Simulation summary

WNi3Zn2 [P4/mmm], (110) surface, 3.8 Å film by HSE12s → density of states within about 0.2 eV of the Fermi level 0.329 states/eV per atom
Ba1 Mg3 [P6₃/mmc], (101̄1) facet, film thickness 8.2 Å by DFT (LDA) (remark: doubtful) → density of states within about 0.2 eV of the Fermi level 0.970 states/eV per atom
Cu1 Ni1, (001) film, film thickness ca. 8 Å, Miller–Bravais indices {10-11} in the hexagonal parent, Pt substitution at the outermost Cu positions by DFT (PBEsol) → density of states within about 0.2 eV of the Fermi level 1.420 states/eV per atom, spin polarisation near the Fermi level -34.19 %, largest spin moment on one atom 0.363 μB
Hf8 Sn1 [I4/mmm] by OFR2 → density of states within about 0.2 eV of the Fermi level 0.989 states/eV per atom
Ge1 Si5 V1 W2 [Fmm2], (010) facet, film thickness 20.4 Å by optB86b-vdW → density of states within about 0.2 eV of the Fermi level 0.472 states/eV per atom
Ge1 Ni1 Si1 Y1 [Cmcm], (001) facet, film thickness 6.0 Å by DFT (PBEsol) → density of states within about 0.2 eV of the Fermi level 0.801 states/eV per atom
S1 Sc3 Se2 [Immm], (001) facet, film thickness 22.8 Å by MS-B86bl → density of states within about 0.2 eV of the Fermi level 0.479 states/eV per atom
B2 Fe2 N3 Y3 [I4/mmm] by vdW-DF2 → density of states within about 0.2 eV of the Fermi level 0.265 states/eV per atom, spin polarisation near the Fermi level -19.19 %, largest spin moment on one atom 1.305 μB
Co2 Ge2 Ni1 [P6̄m2] by DFT (LDA) (remark: not the ground state) → density of states within about 0.2 eV of the Fermi level 0.981 states/eV per atom, spin polarisation near the Fermi level -39.19 %, largest spin moment on one atom 0.577 μB
Pt1 Ti2 [I4/mmm], (100) facet, film thickness 7.8 Å by MS-PBEl → density of states within about 0.2 eV of the Fermi level 1.028 states/eV per atom
Li8 Pb3 [C2/m], (110) facet, film thickness 8.1 Å by HISS → density of states within about 0.2 eV of the Fermi level 0.354 states/eV per atom
Hf1 S2 Sn1 [R3̄m] by r²SCAN+SOC → density of states within about 0.2 eV of the Fermi level 0.450 states/eV per atom, mean Fermi velocity 6.789 10⁵ m/s
Fe5 Ga1 [Cmmm] by r²SCAN+SOC → density of states within about 0.2 eV of the Fermi level 0.512 states/eV per atom, largest spin moment on one atom 2.745 μB, largest orbital moment on one atom, in size 0.047 μB
Al2 Ti3 W3 [R32], (101̄0) facet, film thickness 8.2 Å by hybrid DFT (HSE06) → density of states within about 0.2 eV of the Fermi level 0.591 states/eV per atom
LaBi3, (100) film, about 9 Å thick ({110} on the underlying tetragonal axes) by DFT (PBEsol) → density of states within about 0.2 eV of the Fermi level 0.666 states/eV per atom
Fe6 Ga1 [R3̄m], (0001) facet, film thickness 11.4 Å by DFT (r2SCAN) → density of states within about 0.2 eV of the Fermi level 0.519 states/eV per atom, spin polarisation near the Fermi level -32.82 %, largest spin moment on one atom 3.216 μB
Ga4 Rh1 [P4̄2₁c] by hybrid DFT (HSE06) → density of states within about 0.2 eV of the Fermi level 0.213 states/eV per atom
Mo5 Sc1 [C2/m], (100) facet, film thickness 9.6 Å by DFT (PBEsol) → density of states within about 0.2 eV of the Fermi level 1.083 states/eV per atom
Ca1 Co2 Sn2 [I4/mmm], (101) facet, film thickness 11.7 Å by DFT (PBEsol) → density of states within about 0.2 eV of the Fermi level 0.923 states/eV per atom
Pd3CuIn2 [P4/mmm] by DFT (r2SCAN) → density of states within about 0.2 eV of the Fermi level 0.364 states/eV per atom
Au3Ag2In2 [P-1], (001) surface, 6.6 Å film by DFT (PBEsol) (remark: doubtful) → density of states within about 0.2 eV of the Fermi level 0.371 states/eV per atom
Fe4 Mo1 [I4/m], (101) facet, film thickness 7.9 Å by DFT (r2SCAN) (remark: doubtful) → density of states within about 0.2 eV of the Fermi level 0.631 states/eV per atom, spin polarisation near the Fermi level 1.62 %, largest spin moment on one atom 2.975 μB
Au2Cu3In [P-62m], (10-10) surface, 4.2 Å film by hybrid DFT (HSE06) (remark: doubtful) → density of states within about 0.2 eV of the Fermi level 0.188 states/eV per atom
ordered RuGe₀.₅Sn₀.₅ [P4/mmm], (110) facet, film thickness 6.5 Å by v2-sregTM → density of states within about 0.2 eV of the Fermi level 0.674 states/eV per atom
Bi2 C1 Ti6 [I4/mmm], (101) facet, film thickness 4.8 Å by DFT (PBEsol) → density of states within about 0.2 eV of the Fermi level 1.246 states/eV per atom
YScCu, (110) film, about 12 Å thick (on the ordered crystal's own axes), with Pd for the outermost Cu by DFT (r2SCAN) → density of states within about 0.2 eV of the Fermi level 0.897 states/eV per atom, spin polarisation near the Fermi level 27.09 %, largest spin moment on one atom 0.265 μB
Ag1 La1 Pb1, (11-20) film, roughly 7 angstroms thick by DFT (r2SCAN) → density of states within about 0.2 eV of the Fermi level 0.458 states/eV per atom
AgAuPdSn [F-43m], (110) surface, 9.2 Å film by r²SCAN+rVV10 (remark: doubtful) → density of states within about 0.2 eV of the Fermi level 0.307 states/eV per atom
Al1 La1 Pt4 Zn2 [R3̄m], (101̄0) facet, film thickness 3.7 Å by DFT (PBEsol) → density of states within about 0.2 eV of the Fermi level 0.334 states/eV per atom
Te1 Ti3 [Pm3̄m], (111) facet, film thickness 11.8 Å by mBEEF → density of states within about 0.2 eV of the Fermi level 1.039 states/eV per atom
ordered Mg₀.₅Zn₀.₅Hf₀.₅Zr₀.₅ [P4mm], (110) facet, film thickness 10.9 Å by r²SCAN+SOC → density of states within about 0.2 eV of the Fermi level 0.865 states/eV per atom
Hf1 Pd4 Pt3 [Immm], (100) facet, film thickness 9.8 Å by BEEF-vdW → density of states within about 0.2 eV of the Fermi level 0.928 states/eV per atom